Computed values

formula  symmetry  system  theory  result  expt.
WTeO6  R-3  -  DFT-PBEsol  lattice parameter along the a axis 5.087 angstrom; c lattice constant 13.14 angstrom; crystal density 6.894 g/cm^3; mean nearest-neighbour (NN) spacing 1.902 angstrom; shortest interatomic distance d_min 1.900 angstrom  -
PtSnS₄  #164  I incorporated on the S sublattice (I_S) (next to 3 Pt), 1-in-16 replacement  r²SCAN+D3(BJ)  lattice parameter along the a axis 3.624 angstrom; c lattice constant 11.49 angstrom; average bond length at the dopant site (3 nearest neighbors) 2.733 angstrom; lattice volume change on a per-atom basis 4.586 %  -
Sc₂YN₃  #63  C incorporated on the N sublattice (C_N) (next to 4 Sc and 2 Y), x_C = 8.33%  DFT-PBE  lattice parameter along the a axis 4.675 angstrom; b lattice parameter 13.97 angstrom; c lattice constant 4.691 angstrom; average bond length at the dopant site (6 nearest neighbors) 2.360 angstrom; lattice volume change on a per-atom basis 0.931 %  -
Li15Si4  I-43d  Ge substituting for Si, 1 in 8  DFT-PBEsol  lattice parameter along the a axis 10.60 angstrom; average bond length at the dopant site (12 nearest neighbors) 2.762 angstrom; lattice volume change on a per-atom basis 0.283 %  -
CoZn3O4  Pm  B substituting for Zn (site 3 of 3), 1 in 12  DFT-PBEsol  lattice parameter along the a axis 5.137 angstrom; b lattice parameter 3.150 angstrom; c lattice constant 5.539 angstrom; average bond length at the dopant site (4 nearest neighbors) 1.513 angstrom; lattice volume change on a per-atom basis -4.015 %  -
SnNbS₃Se  #8  As incorporated on the S sublattice (As_S) (site 5 of 6), 1-in-18 replacement  r²SCAN+D3(BJ)  lattice parameter along the a axis 13.51 angstrom; b lattice parameter 3.588 angstrom; c lattice constant 13.08 angstrom; average distance from the dopant site to its nearest neighbor 2.475 angstrom; lattice volume change on a per-atom basis -0.504 %  -
CdZnS2  P-4m2  In substituting for Cd, 12.5% In  DFT-r2SCAN  lattice parameter along the a axis 3.974 angstrom; c lattice constant 5.730 angstrom; average bond length at the dopant site (4 nearest neighbors) 2.553 angstrom; lattice volume change on a per-atom basis 1.248 %  -
ordered ZnSe₀.₂Te₀.₈  #160  Ag incorporated on the Zn sublattice (Ag_Zn) (site 1 of 5), 1-in-20 replacement  DFT-PBEsol  lattice parameter along the a axis 4.226 angstrom; c lattice constant 52.10 angstrom; average bond length at the dopant site (4 nearest neighbors) 2.686 angstrom; lattice volume change on a per-atom basis 0.270 %  -
Zn3P2S8  P-4n2  Ga substituting for Zn (site 2 of 2), 1 in 6  DFT-PBEsol  lattice parameter along the a axis 7.854 angstrom; c lattice constant 8.980 angstrom; average bond length at the dopant site (4 nearest neighbors) 2.464 angstrom; lattice volume change on a per-atom basis 2.558 %  -
ordered ZnS₀.₅Se₀.₅  #156  Mg incorporated on the Zn sublattice (Mg_Zn) (next to 3 S and 1 Se), +3% (0001) epitaxial strain, dopant fraction 1/18  DFT-PBE  lattice parameter along the a axis 4.067 angstrom; c lattice constant 6.396 angstrom; average bond length at the dopant site (4 nearest neighbors) 2.537 angstrom; lattice volume change on a per-atom basis 0.219 %  -
3C-SiC  F-43m  B substituting for Si, 1 in 16  DFT-r2SCAN  lattice parameter along the a axis 4.326 angstrom; average bond length at the dopant site (4 nearest neighbors) 1.754 angstrom; lattice volume change on a per-atom basis -1.975 %  -
ordered Ga₀.₅Al₀.₅P₀.₇₅As₀.₂₅  #8  Si incorporated on the As sublattice (Si_As), 1-in-4 replacement  DFT-PBE  lattice parameter along the a axis 13.10 angstrom; b lattice parameter 3.909 angstrom; c lattice constant 6.820 angstrom; average bond length at the dopant site (4 nearest neighbors) 2.412 angstrom; lattice volume change on a per-atom basis -0.102 %  -
WGeSi  #42  -  DFT-PBE  lattice parameter along the a axis 4.651 angstrom; b lattice parameter 13.96 angstrom; c lattice constant 8.070 angstrom  -
Hf₂MgN₃I  #123  Cu incorporated on the Mg sublattice (Cu_Mg), 1-in-4 replacement  DFT-PBE  lattice parameter along the a axis 3.163 angstrom; c lattice constant 10.72 angstrom; average bond length at the dopant site (6 nearest neighbors) 2.314 angstrom; lattice volume change on a per-atom basis 0.606 %  -
ordered In₀.₂₅Ga₀.₇₅Te₀.₅Se₀.₅  #156  Sb incorporated on the Te sublattice (Sb_Te) (next to 3 In), 1-in-8 replacement  PBE+D3(BJ)  lattice parameter along the a axis 3.963 angstrom; lattice volume change on a per-atom basis -0.647 %  -
ordered Ge₁.₅Si₁.₅N₄  #174  -  DFT-PBE  lattice parameter along the a axis 7.915 angstrom; c lattice constant 3.026 angstrom  -
Ge₂Sb₂S₅  #8  -  DFT-r2SCAN  lattice parameter along the a axis 12.28 angstrom; b lattice parameter 5.477 angstrom; c lattice constant 8.612 angstrom; crystal density 4.223 g/cm^3; mean nearest-neighbour (NN) spacing 2.484 angstrom; cell angle beta (conventional cell) 131.8 °  -
titanium monosilicide  -  (010)-oriented film, thickness t ≈ 8 Å  DFT-PBE  lattice parameter along the a axis 3.655 angstrom; b lattice parameter 3.810 angstrom; mean nearest-neighbour (NN) spacing 2.641 angstrom; separation of the outermost nuclei along the surface normal 6.266 angstrom  -
ThCr2Si2-type Rh₂BaAs₂  #139  Pt incorporated on the Rh sublattice (Pt_Rh), x_Pt = 25%  DFT-r2SCAN  lattice parameter along the a axis 4.084 angstrom; average bond length at the dopant site (4 nearest neighbors) 2.502 angstrom; lattice volume change on a per-atom basis 1.040 %  -
titanium arsenide  #194  -  DFT-PBE  lattice parameter along the a axis 3.652 angstrom; c lattice constant 12.09 angstrom  a = 3.64, c = 12.05 Å (B_i)
LiC  #71  Ga incorporated on the C sublattice (Ga_C), -1.5% (100) epitaxial strain, dopant fraction 1/16  DFT-PBE  lattice parameter along the a axis 3.739 angstrom; b lattice parameter 4.757 angstrom; c lattice constant 5.286 angstrom; average distance from the dopant site to its nearest neighbor 1.822 angstrom; lattice volume change on a per-atom basis 2.593 %  -
ZnCdAsI  #160  -  DFT-PBEsol  lattice parameter along the a axis 4.430 angstrom; c lattice constant 21.39 angstrom; crystal density 5.204 g/cm^3; mean nearest-neighbour (NN) spacing 2.525 angstrom; shortest interatomic distance d_min 2.337 angstrom  -
NbMoSe2Te2  P-6m2  V substituting for Nb, 25% V  PBE+D3(BJ)  lattice parameter along the a axis 3.473 angstrom; c lattice constant 12.67 angstrom; average bond length at the dopant site (6 nearest neighbors) 2.535 angstrom; lattice volume change on a per-atom basis -0.778 %  -
TiHf₂S₆  #2  Bi incorporated on the Ti sublattice (Bi_Ti), 1-in-4 replacement  PBE+D3(BJ)  lattice parameter along the a axis 3.600 angstrom; b lattice parameter 5.633 angstrom; c lattice constant 9.440 angstrom; average bond length at the dopant site (6 nearest neighbors) 2.738 angstrom; lattice volume change on a per-atom basis 2.368 %  -
ordered Ta₀.₈Nb₀.₂C  #166  -  DFT-PBEsol  lattice parameter along the a axis 3.143 angstrom; c lattice constant 38.49 angstrom  -
GeScSbS4  F222  -  DFT-PBEsol  lattice parameter along the a axis 7.514 angstrom; b lattice parameter 7.517 angstrom; c lattice constant 10.55 angstrom; crystal density 4.098 g/cm^3; mean nearest-neighbour (NN) spacing 2.603 angstrom; average distance d_avg from Ge to the 6 nearest atoms 2.686 angstrom  -
Zn₂CdO₃  #186  N incorporated on the O sublattice (N_O) (next to 4 Zn), 1-in-18 replacement  DFT-PBEsol  lattice parameter along the a axis 3.318 angstrom; c lattice constant 16.59 angstrom; average bond length at the dopant site (4 nearest neighbors) 1.951 angstrom; lattice volume change on a per-atom basis -0.120 %  -
ZrCdY₂O₆  #14  -  DFT-PBE  lattice parameter along the a axis 9.135 angstrom; b lattice parameter 5.379 angstrom; c lattice constant 5.757 angstrom; crystal density 5.607 g/cm^3; mean nearest-neighbour (NN) spacing 2.158 angstrom; cell angle beta (conventional cell) 91.12 °  -
Zr₄HfC₂N₃  #8  B incorporated on the C sublattice (B_C) (next to 3 Hf and 3 Zr), 1-in-6 replacement  DFT-PBE  lattice parameter along the a axis 5.694 angstrom; b lattice parameter 3.288 angstrom; c lattice constant 13.52 angstrom; average bond length at the dopant site (6 nearest neighbors) 2.336 angstrom; lattice volume change on a per-atom basis 0.760 %  -
tetragonal strontium nickel tungstate  -  Mo incorporated on the W sublattice (Mo_W), 1-in-4 replacement  DFT-PBEsol  lattice parameter along the a axis 5.512 angstrom; c lattice constant 7.905 angstrom; average bond length at the dopant site (6 nearest neighbors) 1.918 angstrom; lattice volume change on a per-atom basis -0.283 %  -
ZnHgCdS₃  #156  In incorporated on the Zn sublattice (In_Zn), +2% biaxial strain in the (0001) plane (indexed on the ordered cell), 1 in 4  DFT-PBE  lattice parameter along the a axis 4.170 angstrom; c lattice constant 10.10 angstrom; average bond length at the dopant site (4 nearest neighbors) 2.594 angstrom; lattice volume change on a per-atom basis 1.803 %  -
ordered Hf₀.₅Zr₀.₅SiO₄  #119  Ga incorporated on the Si sublattice (Ga_Si) (site 2 of 2), x_Ga = 25%  DFT-PBEsol  lattice parameter along the a axis 6.618 angstrom; c lattice constant 6.105 angstrom; average bond length at the dopant site (4 nearest neighbors) 1.812 angstrom; lattice volume change on a per-atom basis 2.867 %  -